{"compound": "Al1 N1", "system": "B–vacancy complex (B_Al–V_N), charge +2, spin 1/2, about Cs symmetry, nucleus: N with 4 Al at 1.85 to 1.92 Å, 1.85 Å from the atom with the most spin, mean of 2 alike", "method": "r2SCAN on HSE06 geometries", "quadrupole coupling eQVzz/h of ¹⁴N [MHz]": 0.56, "net spin on the atom (in its Voronoi cell) [electrons]": 0.030}